Calculated properties

With vdW-DF2, we obtain for Li3Au (Fm-3m) a lowest q = 0 optical phonon frequency ν_opt (minus sign if imaginary) of 156.4 cm⁻¹.